First-principles data

RbTaO3 in its perovskite form, stress-free, space group Amm2, pseudocubic axes a ≤ b ≤ c by r2SCAN+rVV10 (remark: this method missed its lab check; functionals disagree on whether it's polar; the cell is polar, so this may be a frozen ferroelectric's response; one mode may be slightly unstable; the soft mode is very sensitive to the pseudopotentials) → proportion of the ionic dielectric response along b arising from the soft phonon 0.39, proportion of the ionic dielectric response along c arising from the soft phonon 0.39